{"formula": "bare InAs(110) surface", "case": "reaction As4(g) → As4* (adsorption of a growth species), slab model with a 1.57 nm² lateral cell", "xc": "HSE06-D3(BJ)//r2SCAN+rVV10", "remark": "not checked against measurements", "adsorbate binding energy E_b (negative if bound) [eV]": -1.22}
{"formula": "clean (001) surface of germanium with 2×1 periodicity", "case": "reaction Si2H6(g) → Si2H5* + H* (dissociative adsorption; Si2H5 goes to the Ge atom and H to the B atom) at the two atoms of one dimer (bare Ge and bare B), slab model with a 2.56 nm² lateral cell", "xc": "HSE06-D3(BJ)//r2SCAN+rVV10", "remark": "not checked against measurements; one fragment hasn't reached its own site; other bonds change too", "reaction energy relative to the separated reactants [eV]": -1.02}
{"formula": "amorphous SiO₂ (4.1 F nm⁻²)", "case": "ligand transfer F* + HCOOH → HCOO* + HF, which hands HCOO to a top Si atom (originally bonded to 3 O and 1 F), periodic surface cell, 1.45 nm² in area", "xc": "HSE06-D3(BJ)//r2SCAN+rVV10", "remark": "r2SCAN+rVV10 missed its lab check on barriers; one patch of a glass that a learned potential made; the surface is metastable, as it has a lower form", "activation energy from the adsorbed state [eV]": 1.09, "TS energy relative to separated reactants [eV]": 0.57, "backward barrier from the adsorbed product state [eV]": 0.51, "effective activation energy E_a,eff (largest uphill climb from any state to a later one, desorption included) [eV]": 1.09}
{"formula": "beta-silicon nitride", "case": "As_Si, q = -3, As relaxed off-site to a vacancy–interstitial-like geometry, no electron–phonon scattering, defect density 1e20 cm⁻³, isotropic average", "xc": "HSE06 (partly with r2SCAN force constants) + T-matrix and Boltzmann transport", "remark": "the same calculation in r2SCAN missed its lab check on dopants that give free carriers; the defect's scattering is probably a little low; this method makes the pure crystal's conductivity far too high", "κ_L (300 K, defect IFC perturbation only) [W m⁻¹ K⁻¹]": 75.6}
{"formula": "rutile TiO2", "sg": "P42/mnm", "case": "Os on Ti's site, net spin 1 μB at charge -1 and 0 μB at charge -2", "xc": "DFT-r2SCAN", "remark": "the spin is unsure; depends on the cell's size; such energies were too low in their lab check", "vertical electron photoionization energy of the defect in charge state -2 [eV]": 0.51}
{"formula": "Ru₃₀Si₄₅N₂₅ in the amorphous state", "case": "formed by rapid cooling of the melt", "xc": "DFT-PBEsol", "remark": "a learned potential made the glass", "typical spacing between each nitrogen atom and the closest other nitrogen atom [Å]": 2.68, "typical N-to-nearest-Ru distance [Å]": 2.40, "typical N-to-nearest-Si distance [Å]": 1.74, "typical spacing between each ruthenium atom and the closest other ruthenium atom [Å]": 2.76, "typical Ru-to-nearest-Si distance [Å]": 2.33, "typical spacing between each silicon atom and the closest other silicon atom [Å]": 2.58}
{"formula": "c-indium oxide", "case": "Ga_In–Ga_In pair, charge +1, spin 1/2, on the In site with 6 O at a mean 2.18 Å and the In site with 6 O at a mean 2.19 Å, about C1 symmetry, nucleus: Ga with 5 O at 1.90 to 2.06 Å, part of the defect, 2.75 Å from the atom with the most spin", "xc": "PBEsol on HSE06 geometries", "integrated spin magnetization in the atom's Voronoi volume [electrons]": -0.003}
{"formula": "Si vacancy with 2 added H near the amorphous SiO₂/amorphous InGaZnO₄ interface", "case": "in the amorphous SiO₂, 1.8 Å away from interface 1", "xc": "TASK", "remark": "one site in one model; includes a wider rearrangement of the stack; the same calculation in HSE06 missed its lab check", "(+2/0) charge transition level above the a-InGaZnO₄ VBM [eV]": 1.06}
{"formula": "an extra N atom in amorphous TaC", "case": "in one cell, at the most stable site, with nearby atoms Ta 2.09, Ta 2.10, Ta 2.21, Ta 2.23, Ta 2.45 Å away, without zero-point energy", "xc": "DFT-r2SCAN", "remark": "not checked against measurements; the glass itself settled at a site, which makes this unsure; a cell of the glass isn't fully settled; a most stable site has a host atom moved to another place, and a lower one may have been missed; a learned potential made the glass", "solution energy per atom at the most stable site relative to N₂ gas [eV]": -2.43}
{"formula": "clean rutile-type GeO₂(110)", "case": "etch step NF3(g) → F (on 1 Ge) + NF2 (on 1 O) (NF3 breaking its N-F bond), simulation box with 1.07 nm² in-plane area", "xc": "r2SCAN+rVV10", "remark": "sensitive to the slab's thickness", "zero-point vibrational energy (ZPVE) correction to the barrier height from the adsorbed state [eV]": -0.01, "change in zero-point energy from the separated reactants to the transition state [eV]": 0.01, "zero-point energy correction to the adsorption energy prior to reaction [eV]": 0.02, "zero-point energy correction to the reaction energy relative to the separated reactants [eV]": 0.04}
{"formula": "isolated slab with 8 metal-atom layers built from bulk ferroelectric Pca21 ZrO₂ in the (101) orientation", "case": "bulk P ∥ c, 1×2 cell, 3 × [F⁻(ads) on the +P face, substitutional F_O on the −P face] per 74 Å² cell", "xc": "r2SCAN+rVV10", "remark": "not checked against measurements; the k-mesh can miss a band edge", "χ (bulk CBM, P⁻ surface) [eV]": 2.95}
{"formula": "IGZO (InGaZnO₄)", "sg": "#10", "case": "Li_Zn, Ga and Zn ordered in rows, charge -1, Cs symmetry, atom: the defect's Li, with 4 O as neighbours", "xc": "PBEsol at r2SCAN's lattice", "largest wavenumber from the one-atom partial Hessian (rest of the lattice frozen) [1/cm]": 427}
{"formula": "Ti diffusion along the [12̄10] symmetric tilt boundary with a (101̄3) boundary plane in hcp Ru", "xc": "RPBE", "remark": "the same calculation in r2SCAN missed its lab check", "activation energy for migration of the Ti–vacancy pair on Ru sites along [12̄10] [eV]": 1.26, "activation energy for migration of the Ti–vacancy pair on Ru sites along [303̄2̄] [eV]": 2.76}
{"formula": "a-In–Ga–Zn–O with cation ratio In:Ga:Zn = 1:1:2", "case": "metal atom (of those within 4 Å) whose 1s level changes most at an O vacancy (charge +2)", "xc": "r2SCAN ΔSCF", "remark": "not checked against measurements; a learned potential made the glass; some sites aren't minima in HSE06; most sites include a lasting rearrangement of the glass", "Ga 2p XPS BE shift variability between sites where the probed atom is Ga (1 SD, n = 6) [eV]": 0.28}
{"formula": "thermal ALD of CuAl on Al/Cu-terminated η2-CuAl(001) (axes b < c < a) from [Cu(iPr-amd)]2, then AlI3, then H2", "case": "doses: 10 Pa for 2 s then 100 Pa for 10 s then 100 Pa for 10 s, with 5 s purges, iPr-amd: N,N'-diisopropylacetamidinate", "xc": "a mean-field microkinetic model on RPBE//rev-vdW-DF2 (worse than guessing on published processes)", "remark": "this model missed its lab check; growth from the precursor alone may be false; the precursor already loosens a ligand as it lands; the model has no sink for the precursor's carbon, so any that stays limits growth; etching, with solid C favoured; that may be false, as this functional puts deposition too far uphill; the amount may depend on the film's assumed reach; etching may be this functional's error", "net Al growth per cycle at 400 °C [atoms/nm²]": -7.5, "net Cu growth per cycle at 400 °C [atoms/nm²]": -7.5}
{"formula": "silicon (Si)", "case": "Se_Si–Se_Si pair, most favourable atomic arrangement for each defect charge", "xc": "DFT-HSE06", "change in defect formation energy at -1.5% volumetric strain under hydrostatic deformation, charge state 0 [meV]": 78, "change in defect formation energy at +1.5% volumetric strain under hydrostatic deformation, charge state 0 [meV]": -79, "change in defect formation energy at -2% biaxial strain in the (001) plane, most favorable orientation, charge state 0 [meV]": 21, "ΔE_form (-1% strain, uniaxial stress ∥ [110], q = 0, most stable orientation) [meV]": -7, "ΔE_form (+1% strain, uniaxial stress ∥ [110], q = 0, most stable orientation) [meV]": -53}
{"formula": "Mo₅Si₃-on-Mo₅Si₃(110) thermal ALD (Si-terminated starting surface, MoCl₄ pulse then SiH₃CH₃ pulse)", "case": "doses: 10 Pa for 2 s then 100 Pa for 10 s, with 5 s purges", "xc": "a mean-field microkinetic model on RPBE//rev-vdW-DF2 (worse than guessing on published processes)", "remark": "this model missed its lab check; some by-products' volatility is assumed; saturation is unsure, as dense layers rebuild the surface; no growth of Mo5Si3, with solid C favoured; that may be false, as this functional puts deposition too far uphill; not yet steady", "net Mo growth per cycle at 200 °C [atoms/nm²]": 0.00, "net Si growth per cycle at 200 °C [atoms/nm²]": 0.015}
{"formula": "mixed OH/H termination of Si₀.₅Ge₀.₅(100), with OH on the dimer Si and H on the dimer Ge, on alternate sides of the row", "case": "etch step (*GeH)(*Si)2Si(OH) + HF(g) → (*Si)2SiF(OH) + *GeH2 (HF breaking the Si-Ge dimer bond), one Si whose initial neighbour distances are O 1.66, Si 2.35, Si 2.37, Ge 2.47 Å, in a 1.22 nm² cell", "xc": "transition-state theory on r2SCAN+rVV10", "remark": "this method missed its lab check on barriers; one random arrangement of the alloy", "log10 r (r in s⁻¹ per free site) from the gas phase at 1 Torr, 250 °C": -5.6, "log10 r (r in s⁻¹ per free site) from the gas phase at 1 Torr, 600 °C": -2.1, "log10 of the kinetic constant in s⁻¹ for the adsorbed molecule passing over the barrier at 25 °C": -13.2, "log10 of the kinetic constant in s⁻¹ for the adsorbed molecule passing over the barrier at 250 °C": -2.0, "log10 of the kinetic constant in s⁻¹ for the adsorbed molecule passing over the barrier at 600 °C": 4.0}
{"formula": "amorphous In-Ga oxide (In:Ga = 3:1)", "case": "Ga atom (bonded to 5 O at 1.82 to 2.12 Å), defect-free, quenched sample 7", "xc": "r2SCAN with semicore states", "remark": "such values missed their lab check; a learned potential made the glass", "⁷¹Ga quadrupolar coupling constant C_Q [MHz]": 22.1}
{"formula": "sinoite (disilicon dinitride oxide)", "case": "B_Si–N_O pair, charge 0, spin 1, about C1 symmetry, nucleus: B with 4 N at 1.55 to 1.59 Å, part of the defect, 1.59 Å from the atom with the most spin", "xc": "PBEsol on HSE06 geometries", "isotropic component of the boron-11 hyperfine interaction [MHz]": -12.7, "A_dip(¹¹B) (A∥ = A_iso + 2A_dip) [MHz]": 1.96, "C_Q(¹¹B) [MHz]": 0.64, "integrated spin magnetization in the atom's Voronoi volume [electrons]": -0.017}
{"formula": "a-In–Ga–Zn–O with cation ratio In:Ga:Zn = 1:3:6", "case": "O atom (of a hydroxyl; neighbours Ga at 1.88 Å (which has 4 O), Zn at 2.03 Å (4 O); H at 0.985 Å; 0.99 Å from the defect) at interstitial H (charge -1; as a hydroxyl; nearest metals Zn at 2.2 Å, Zn at 2.4 Å, Ga at 2.4 Å, Zn at 2.7 Å and Zn at 2.8 Å)", "xc": "DFT-r2SCAN", "remark": "such values missed their lab check; a learned potential made the glass; metals trap two of the electrons, and in HSE06 such forms are almost never as stable as charge +1; includes a lasting rearrangement of the glass", "NQCC C_Q for ¹⁷O [MHz]": -5.51, "quadrupolar asymmetry parameter η_Q": 0.51}
{"formula": "Mo₃Al", "sg": "#223", "case": "Ar hopping between interstitial positions", "xc": "RPBE on rescaled r2SCAN geometries", "remark": "not checked against measurements", "activation barrier for 3D migration neglecting zero-point vibrational energy [eV]": 0.42, "migration energy E_m for three-dimensional diffusion including r2SCAN ZPE [eV]": 0.41}
{"formula": "clean (100) surface of MgO", "case": "reacted hexafluorobutadiene (split into C4F5 (on Mg and O) and F (on Mg)), θ = 0.71 nm⁻²", "xc": "r2SCAN on r2SCAN+rVV10 geometries", "remark": "other products may be lower", "adsorbate-induced vacuum level shift relative to the adsorbate-free surface [eV]": 0.68}
{"formula": "Hf(NH)F2 adsorbed on Hf/N-terminated HfN(100)", "xc": "rev-vdW-DF2", "remark": "this method missed its lab check", "formation energy referenced to solid Hf and gas-phase HF, NH₃ and H₂ [eV]": -5.73}
{"formula": "non-crystalline In-Zn oxide of metal composition In:Zn = 2:1", "case": "O atom (bonded to 3 In and 1 Zn at 1.94 to 2.35 Å) (the higher in coupling of 2 such), pristine structure from quench run 3", "xc": "r2SCAN with semicore states", "remark": "such values missed their lab check; a learned potential made the glass", "NQCC C_Q for ¹⁷O [MHz]": 1.97}
{"formula": "a-In–Ga–Zn–O with cation ratio In:Ga:Zn = 5:1:3", "case": "Ga atom (neighbours O at 1.79, 1.83, 1.83 and 1.87 Å; nearest metal Zn at 3.07 Å), pristine structure from quench run 5", "xc": "LAK ΔSCF on r2SCAN geometries", "remark": "not checked against measurements; a learned potential made the glass", "Ga 2p chemical shift in binding energy, referenced to the average of all Ga sites in the defect-free film [eV]": -0.42}
{"formula": "normal As-As bond close to the interface between Al₂O₃ and the As-terminated In₀.₅Ga₀.₅As(001) surface", "case": "1.2 Å into the In0.5Ga0.5As from interface 1, the upper As-terminated (001) face of In0.5Ga0.5As against Al2O3, total charge 0, reaction: among the atoms of As-As + NH3, a step that breaks As-Al, O-Al and N-H and forms As-H", "xc": "r2SCAN+rVV10", "remark": "one path at one site in one model; the reactants have a lower arrangement; not checked against measurements", "initial-state energy on the reaction path, measured from the bare neutral site and isolated NH₃ [eV]": -0.43}
{"formula": "hydroxylated wurtzite ZnO(0001) (5.6 bridging OH/nm²)", "case": "surface Zn atom (bonded to 3 O, and to O of the adsorbate; 1.4 Å below the adsorbate-free surface's top heavy atom; one of 2 alike) beside intact adsorbed Mo(CO)6, θ = 0.92 nm⁻²", "xc": "PBEsol ΔSCF on r2SCAN+rVV10 geometries", "remark": "its lab check passed, but had no case like this; the slab has an unscreened polarization field; the slab's own field lowers the top's lines by roughly 0.2 eV against the substrate's; its calibration, in a metal, may not carry over; a bond of the surface opens", "E_B(Zn 2p3/2) (adsorbate-free surface E_vac = 0, calibrated to one experimental line) [eV]": 1024.27}
{"formula": "a-In–Ga–Zn–O with cation ratio In:Ga:Zn = 3:2:1", "case": "O atom (bonded to 1 In and 2 Ga; 2.99 Å from the defect) at an O vacancy holding one H (charge +1; as H on metal; the missing O was bonded to 1 In, 1 Ga and 1 Zn; nearest metals Ga at 1.8 Å, Zn at 1.9 Å, In at 2.3 Å, Ga at 3.2 Å and Ga at 3.5 Å)", "xc": "LAK on r2SCAN geometries", "remark": "such values missed their lab check; a learned potential made the glass; the sign means little, as η is near 1", "NQCC C_Q for ¹⁷O [MHz]": 4.09}
{"formula": "the gas-phase protolysis Sn(CH3)3(NH2) + NH3 → Sn(CH3)2(NH2)2 + CH4", "xc": "ωB97M-V//ωB97X-D3(BJ)", "Eckart tunneling coefficient of the highest-lying transition state at 100 °C": 3.1, "Eckart tunneling coefficient of the highest-lying transition state at 200 °C": 1.9, "Eckart tunneling coefficient of the highest-lying transition state at 300 °C": 1.5, "Eckart tunneling coefficient of the highest-lying transition state at 400 °C": 1.4}
{"formula": "non-crystalline HfO₂ carrying 6.7 OH per nm² of surface", "case": "surface Hf atom (bonded to 7 O, and to Cl of the adsorbate; 3.3 Å below the adsorbate-free surface's top heavy atom) beside intact adsorbed SiMeCl3, θ = 0.84 nm⁻²", "xc": "r2SCAN ΔSCF on r2SCAN+rVV10 geometries", "remark": "its lab check passed, but had no case like this; one small patch, and a learned potential made the glass; at best metastable, as a reacted form is lower; a bond of the surface opens; less sure for a transition metal in a compound", "binding energy offset of the hafnium 4f7/2 photoemission peak from the substrate's own peak [eV]": 0.44, "initial-state contribution to the Hf 4f7/2 core-level shift relative to the substrate peak [eV]": 0.44, "screening component of the substrate-referenced hafnium 4f7/2 binding-energy shift [eV]": 0.00}
{"formula": "atomic S on the Si-terminated NiSi2(111) surface", "case": "2.0 S atoms/nm², most stable site", "xc": "BEEF-vdW on rescaled rev-vdW-DF2 geometries", "remark": "the same calculation in rev-vdW-DF2 missed its lab check on pure metals", "S adsorption energy E_ads referenced to gas-phase H₂S minus H₂ (negative values are exothermic) [eV]": -0.87}